Simulation summary

With r²SCAN, we obtain for AlTiVO₆ (space group P4₂nm) an occupation n_3p per Al atom of 0.6, a normalized first moment of the occupied Al 3p projected density of states about the VBM of -4.63 eV, an occupation n_3d per Ti atom of 1.9, a normalized first moment of the occupied Ti 3d projected density of states about the VBM of -3.78 eV, an occupation n_3d per V atom of 2.8 and a normalized first moment of the occupied V 3d projected density of states about the VBM of -4.26 eV.
With r²SCAN, we obtain for IrPdZn₄ (space group C2/m) a DOS(EF) of 0.30 per eV per atom.
Calculations on Sc₂Co₅B₄ (space group Fmmm) with r²SCAN yield a Bader volume averaged over Sc sites of 10.2 Å^3, a Bader volume averaged over Co sites of 11.6 Å^3 and a Bader volume averaged over B sites of 8.8 Å^3.
Calculations on La4SbP2O (space group Cmcm) with r2SCAN+rVV10 yield a plasma frequency of 2.07 eV, a Fermi velocity vF (rms) of 3.26 ×10⁵ m/s, a figure of merit ρ0λ of 39.6 ×10⁻¹⁶ Ω m², a min. plasma freq. of 0.90 eV, a maximum plasma frequency of 2.70 eV and a ρ0λ along the best axis of 24.1 ×10⁻¹⁶ Ω m².
With r²SCAN, we obtain for La2Pt6ZnP (space group Pmmn) a Bader volume averaged over La sites of 20.7 Å^3, a Bader volume averaged over Pt sites of 21.6 Å^3, a Bader volume averaged over Zn sites of 13.0 Å^3 and a Bader volume averaged over P sites of 13.2 Å^3.
With r²SCAN, we obtain for BaCaLa₂Pt (space group P4/mmm) a worst-axis resistivity scaling figure of merit ρ0 × λ of 30.0 ×10⁻¹⁶ Ω m².
With r2SCAN+rVV10, we obtain for Rb₂PuS₃ (space group C2/m) a valence band edge splitting ΔEv between spin channels of 0.51 eV and a fully spin-polarised energy range at the bottom of the conduction band of 1.32 eV.
Calculations on BaSr2Au2 (space group P21/m) with r²SCAN yield a Bader volume averaged over Ba sites of 34.7 Å^3, a Bader volume averaged over Sr sites of 25.4 Å^3 and a Bader volume averaged over Au sites of 47.8 Å^3.
Calculations on ordered Rb₁.₅Na₀.₅S (space group Ibam) with r2SCAN+rVV10 yield an occupation n_4p per Rb atom of 6.0, a normalized first moment of the occupied Rb 4p projected density of states about the VBM of -10.76 eV, an occupation n_3p per S atom of 5.4 and a normalized first moment of the occupied S 3p projected density of states about the VBM of -0.42 eV.
With r²SCAN, we obtain for Mg₂Ru₅B₄ (space group Pbam) a mean net atomic charge of Mg from Bader analysis of 1.63 e, a mean net atomic charge of Ru from Bader analysis of -0.41 e and a mean net atomic charge of B from Bader analysis of -0.30 e.
Calculations on In3GaSb4 (space group P-43m) with r2SCAN+rVV10 yield a mean net atomic charge of In from Bader analysis of 0.52 e, a mean net atomic charge of Ga from Bader analysis of 0.41 e and a mean net atomic charge of Sb from Bader analysis of -0.49 e.
Calculations on C13H10N4O4 (space group P-1) with r2SCAN+rVV10 shifted to the HSE06 gap yield a calculated absorption edge offset above Eg of 0.03 eV, a direct absorption onset at α = 10 μm⁻¹ of 2.79 eV, a direct-transition absorption coefficient α(589 nm) of 0.00 per μm and an ideal solar conversion efficiency of a 0.5 micron thick PV cell without phonon-assisted absorption of 7.8 %.
With r²SCAN, we obtain for MoAgZn2 (space group P4/mmm) a DOS(EF) of 0.30 per eV per atom.
With r²SCAN, we obtain for Hf₂MnCoIr₂Al₂ (space group P4̄m2) a calculated E_gap with SO coupling of 0.00 eV.
With r2SCAN+rVV10 shifted to the HSE06 gap, we obtain for InSb2Se4Br (space group C2/m) a long-wavelength refractive index of 3.38, an ε∞ of 11.4, a refractive index at 589 nm of 4.51, a zero-frequency electronic birefringence Δn(0) of 0.600, a birefringence at a wavelength of 589 nm of 1.444 and a direct absorption onset at α = 1 μm⁻¹ of 1.71 eV.
Calculations on SrIrAl₂ (space group R3̄m) with r²SCAN yield a volume-normalised absorption cross-section of a small spherical particle in water over 400–700 nm of 25 μm²/μm³ and a volume-normalised absorption cross-section of a small spherical particle in water over 700–1350 nm of 4.2 μm²/μm³.
Calculations on CaLa₂Te₄ (space group P2/m) with r2SCAN+rVV10 yield a me* of 0.44 m₀.
With r2SCAN+U+rVV10, we obtain for SrPb2MnCl8 (space group P2/m) a strontium electric field gradient (Vzz) of 4.47 ×10²¹ V/m², a Sr-site field-gradient asymmetry parameter of 0.49, a magnitude of e²qQ/h at the Sr site of 32.9 MHz, a highest Sr NQR frequency of 5.38 MHz, a lead electric field gradient (Vzz) of 3.36 ×10²¹ V/m² and a Pb-site field-gradient asymmetry parameter of 0.69.
With r²SCAN, we obtain for m-LaVO₄ an occupation n_2p per O atom of 4.7 and a normalized first moment of the occupied O 2p projected density of states about the VBM of -1.84 eV.
Calculations on La₂Au₄SnSb (space group P3̄m1) with r²SCAN yield a La-5d N(EF) per eV per La atom of 0.52, a La-4f N(EF) per eV per La atom of 0.068, an Au-5d N(EF) per eV per Au atom of 0.075, a Sn-5s N(EF) per eV per Sn atom of 0.035, a Sn-5p N(EF) per eV per Sn atom of 0.57 and a Sb-5s N(EF) per eV per Sb atom of 0.042.
With r2SCAN+rVV10, we obtain for Ba2PdS3 (space group Immm) a cell volume per atom of 27 Å³/atom.
With r²SCAN, we obtain for TiMnFeSn (space group F4̄3m) a reflectance dip wavelength of 390 nm and a reflectivity at the dip wavelength of 42 %.
With r2SCAN+U shifted to the HSE06 gap, we obtain for Fe3(P2O7)2 (space group P21/c) a long-wavelength refractive index of 1.84, an ε∞ of 3.38, a refractive index at 589 nm of 1.82, a zero-frequency electronic birefringence Δn(0) of 0.069, a birefringence at a wavelength of 589 nm of 0.141 and a direct absorption onset at α = 1 μm⁻¹ of 1.51 eV.
Calculations on Pb₂Mo(PO₄)(P₂O₇) (space group P2₁/c) with r2SCAN+U yield an electron DOS effective mass of 3.9 m₀, an effective density of states in the conduction band at 300 K of 1.9e+20 cm^-3, a gap to the next-higher conduction band in the same spin channel of 0.00 eV, a hole mass of 12 m₀, a valence-band density-of-states effective mass of 11 m₀ and an effective valence band density of states (300 K) of 9.2e+20 cm^-3.
Calculations on Rb2KAsO4 (space group I-42m) with r²SCAN yield a Bader volume averaged over Rb sites of 26.6 Å^3, a Bader volume averaged over K sites of 23.1 Å^3, a Bader volume averaged over As sites of 8.3 Å^3 and a Bader volume averaged over O sites of 20.0 Å^3.
With r²SCAN, we obtain for LaGa₆ (space group P4/nbm) a ΔHf of -0.4 eV/atom.
With r²SCAN, we obtain for CsCl-type HfCo a reflectivity (450 nm) of 48 %, a reflectivity (550 nm) of 42 %, a reflectivity (633 nm) of 41 % and a reflectivity (650 nm) of 41 %.
Calculations on RbAgNiCl₆ (space group P312) with HSE06 yield a calculated smallest direct gap of 1.40 eV.
With r²SCAN, we obtain for La2CoAl4Ge2 (space group I4/mmm) a lanthanum electric field gradient (Vzz) of 5.52 ×10²¹ V/m², a La-site field-gradient asymmetry parameter of 0.00, a magnitude of e²qQ/h at the La site of 27.5 MHz, a highest La NQR frequency of 5.89 MHz, a cobalt electric field gradient (Vzz) of 0.94 ×10²¹ V/m² and a Co-site field-gradient asymmetry parameter of 0.00.
Calculations on Sc3CuGe3 (space group C2/m) with r²SCAN yield a volume-normalised absorption cross-section of a small spherical particle in water over 400–700 nm of 14 μm²/μm³ and a volume-normalised absorption cross-section of a small spherical particle in water over 700–1350 nm of 6.8 μm²/μm³.
With r²SCAN, we obtain for ordered La₃Ga₀.₅Al₀.₅ (space group I4/mmm) an occupation n_4p per Ga atom of 2.0, an occupied Ga 4p band centre relative to EF of -1.50 eV, an occupation n_3p per Al atom of 1.9 and an occupied Al 3p band centre relative to EF of -1.50 eV.
Calculations on Fe₃Rh₄ (space group I4/mmm) with r²SCAN yield a Re(ε) at 633 nm of -8.3 and an Im(ε) at 633 nm of 27.